{"compound": "ordered Ga₀.₇₅Al₀.₂₅P₀.₅Sb₀.₅", "space_group": "Pmm2", "system": "mercury substituting for gallium (site 2 of 3), doped with 8.33% mercury", "method": "r²SCAN", "lattice constant a [Å]": 4.056, "lattice constant b [Å]": 4.118, "lattice constant c [Å]": 11.80, "mean distance from the doped site to its 4 nearest neighbours [Å]": 2.635, "change in volume per atom [%]": 0.991}
{"compound": "ZnMn₂C", "system": "(112̄0)-cut slab, roughly 8 angstroms thick, using the ordered phase's crystallographic axes", "method": "PBEsol", "lattice constant a [Å]": 4.848, "lattice constant b [Å]": 6.460, "mean distance to the nearest neighbour [Å]": 2.051, "height between the outermost atoms [Å]": 7.044}